Computed values

Task: estimate the HSE06 result for O_i defect in amorphous In-Zn oxide, cation ratio In:Zn = 2:1 (at a site where it rests at charge 0 as a peroxide ion, with O bonded to In at 2.16 Å, In at 2.36 Å, In at 2.43 Å, In at 2.57 Å, and O bonded to In at 2.20 Å, In at 2.31 Å) (remark: a learned potential made the glass; not checked against measurements, and a related check on crystals missed; a single hole may be bound too weakly; one site in one model; includes a lasting rearrangement of the glass; a lower form of another sort isn't counted).
Answer: effective correlation energy U -0.93 eV

Q: What does HSE06 ΔSCF on r2SCAN+rVV10 geometries give for a C atom (bonded to 3 H and Si; one of 3 alike) of intact adsorbed SiMe4 on bare monoclinic-phase HfO2 (001) substrate (adsorbate coverage of 0.95 per nm²) (remark: its lab check passed, but had no case like this; the surface is metastable, as it has a lower form)?
A: The core-level C 1s binding energy (from the vacuum level of the adsorbate-free surface, calibrated to one measured line) is 289.70 eV.

Task: estimate the r2SCAN result for an In atom (with a share of the trapped electrons; neighbours O at 2.14, 2.24, 2.25 and 2.50 Å; nearest metal Zn at 2.92 Å; 3.23 Å from the defect) at interstitial H (charge -1; as a hydroxyl; nearest metals Zn at 2.4 Å, Zn at 2.5 Å, Zn at 2.5 Å, Ga at 2.5 Å and Zn at 2.9 Å) in amorphous 1:1:2 indium-gallium-zinc oxide (remark: such values missed their lab check, which had only other elements; a learned potential made the glass; it may ionize in a larger cell; metals trap two of the electrons, and in HSE06 such forms are almost never as stable as charge +1).
Answer: quadrupole coupling C_Q of ¹¹⁵In -275 MHz and field-gradient asymmetry η 0.30

Q: What does rev-vdW-DF2 give for the reaction hfac* → CF2C(O)CHC(CF3)O* + F* on Al/Cu-terminated θ-CuAl2(101) (hfac: hexafluoroacetylacetonate) (remark: the surface itself rearranges)?
A: The C-F distance in the transition state (breaking bond) is 1.96 Å, the magnitude of the transition state's imaginary frequency (rigid slab) is 178 cm-1, the net Bader charge on the adsorbate in the transition state is -2.85 e and the zero-point correction to the forward barrier is -0.05 eV.

Task: estimate the PBEsol result for the band of the O-H stretch of hydrogen-bonded OH bonded to two Al (the lower in wavenumber of 2 such; one mode per cell) at the reacting site after the step O-H* + Si(nPr)Cl3 → O-Si(nPr)Cl2* + HCl on hydroxylated α-Al2O3(0001), with 15.3 bridging OH per nm² (1.4 nm² cell) (remark: not checked against measurements; the product may have lower forms).
Answer: infrared intensity (per cell, field normal to the surface) 0.1 km/mol

Q: What does r2SCAN+rVV10 give for a shorted capacitor of tetragonal (P4mm) PbTiO3 (001) between Ag(001) electrodes (16 cation planes thick, ending in TiO2 below and PbO above, fcc Ag strained to fit the film, abrupt single-domain model, polarized toward the top interface, planes counted from the interface that the polarization points away from) (remark: not checked against measurements; the electrode is strained by up to 5.0%)?
A: The out-of-plane polar cation-anion offset in cation plane 7 is 0.28 Å, the out-of-plane polar cation-anion offset in cation plane 8 is 0.36 Å, the out-of-plane polar cation-anion offset in cation plane 9 is 0.28 Å, the out-of-plane polar cation-anion offset in cation plane 10 is 0.36 Å, the out-of-plane polar cation-anion offset in cation plane 11 is 0.28 Å and the out-of-plane polar cation-anion offset in cation plane 12 is 0.37 Å.

Q: What does HSE06-D3(BJ)//r2SCAN+rVV10 give for the ligand transfer F* + B(CH3)3 → CH3* + BF(CH3)2, which hands CH3 to the added Zr atom (originally bonded to 6 F) on (100) surface of β-ZrF4 with one ZrF4 unit added (1.54 nm² surface cell) (remark: r2SCAN+rVV10 missed its lab check on barriers; a lower path may exist)?
A: The activation barrier (from the adsorbed state) is 0.59 eV, the transition-state energy (relative to the separated reactants) is 0.28 eV, the reverse barrier (from the adsorbed products) is 0.07 eV and the overall barrier (largest rise from any state to a later one, desorption included) is 1.09 eV.

Q: What does r2SCAN+rVV10 give for a loss peak (mostly the Si-H stretch of SiH bonded to two Ge and Si) in the infrared difference spectrum (after less before, reacting groups only, field normal to the surface, 20 cm-1 line width) of the step H* + H* → H2(g) (at the two atoms of one dimer (Si-H and Si-H)) on otherwise clean Si0.25Ge0.75(001)-2×1 (cell area 2.5 nm²) (remark: the product may have lower forms)?
A: The harmonic wavenumber is 2167 cm-1.

Q: What does r2SCAN+rVV10 give for the reaction O-H* + O-BF2* → (O)2BF* + HF (later ligand exchange; following O-H* + BF3 → O-BF2* + HF; the grafted B is bonded to one O and one OH of the surface) on a-SiO2 slab with a surface OH concentration of 4.1 per nm² (1.45 nm² supercell) (remark: not checked against measurements; one patch of a glass that a learned potential made)?
A: The reaction energy (to the separated products) is 0.87 eV, the reaction energy (to the separated products, at the best site found) is 0.68 eV, the reaction energy (to the adsorbed products, before desorption) is 0.38 eV and the desorption energy of the gaseous product is 0.49 eV.

Task: estimate the r2SCAN ΔSCF on r2SCAN+rVV10 geometries result for a Sn atom (in C2H7OSn; bonded to O and 2 C, and to O of the surface) of the adsorbed product of the step O-SnMe3* + H2O → O-SnMe2(OH)* + CH4 (earlier: SnMe4 binds at O-H and loses Me as CH4) on hydroxylated wz-ZnO(0001) (5.6 μ-OH nm⁻²) (adsorbate coverage of 0.92 per nm²) (remark: not checked against measurements; the slab has an unscreened polarization field; the product may have lower forms).
Answer: core-level Sn 3d5/2 binding-energy shift (relative to Sn bonded to 4 C in gaseous SnMe4) -1.33 eV, initial-state part of the Sn 3d5/2 shift (relative to Sn bonded to 4 C in gaseous SnMe4) -0.31 eV and final-state (screening) part of the Sn 3d5/2 shift (relative to Sn bonded to 4 C in gaseous SnMe4) -1.02 eV

Task: estimate the rev-vdW-DF2 result for the H adatom on F-precovered, Si-terminated Mo3Si(110) (8.9 F/nm²) (surface cell area 1.35 nm²) (remark: the surface itself rearranges).
Answer: shortest bond from adsorbate H to surface Mo 1.91 Å

Q: What does PBE0-D3(BJ)//ωB97X-D3(BJ) give for the gas-phase insertion TiCpCl3 + SiF2 → Ti(SiClF2)CpCl2 (remark: the same calculation in ωB97M-V missed its lab check on activation energies)?
A: The activation enthalpy at 298 K (from separated reactants, singlet path) is -9.8 kJ/mol.

Q: What does r2SCAN+rVV10 on rev-vdW-DF2 geometries give for an ordered monolayer of the thiol C10H5F17S (R-SH → RS* + ½ H2, R = 1H,1H,2H,2H-perfluorodecyl) on clean Pd(111) (remark: this kind of calculation missed its lab check; r2SCAN+rVV10's magnetism here may be an artefact)?
A: The packing density with the lowest energy per molecule (out of 2.54, 3.05 and 3.81) is 2.54 molecules/nm².

Q: What does DLPNO-CCSD(T)/CBS//B3LYP-D4 plus ωB97M-V/SMD solvation give for the aqueous cleavage of the Si-H bond of SiH2(NH2)-H (a cluster model of hydrogen-rich nitride or polysilazane) by water (3 further explicit waters, in pure water, associative path) (remark: this method missed its lab check; the change with temperature is unreliable; probably overstates the barrier, as another protonated group would leave first)?
A: The log10 of the Eyring rate per bond in s⁻¹ (80 °C, in pure water) is -3.6 and the log10 of the Eyring rate per bond in s⁻¹ (160 °C, in pure water) is -1.4.

Q: What does optB86b-vdW give for single-layer InSe stacked on polar single-layer Al2Te3 with the α-In2Se3 structure (1×1 InSe on the tetrahedral side of a 1×1 polar layer strained to match, P toward InSe) (remark: not checked against measurements; rough, as the gap is nearly or fully closed; sensitive to the choice of valence shells)?
A: The interlayer binding energy is 19.33 meV/Å² and the interlayer spacing between the facing atomic planes is 3.220 Å.

Q: What does HSE06 ΔSCF give for an O atom (bonded to 2 Si at 1.61 to 1.64 Å with an angle of 124°; 2.4 Å into the amorphous SiO2 from the SiO2/HfO2 interface nearest the channel's lower face) in a stack of HfO2/SiO2 bilayer on (001)-oriented Si0.5Ge0.5 epitaxially strained to the Si lattice (remark: atoms' shifts narrowly missed their lab check; one small model of the interface; the alloy is an ordered stand-in)?
A: The core-level O 1s binding-energy shift (relative to the mean line inside the amorphous SiO2 on the channel's upper face) is -0.28 eV.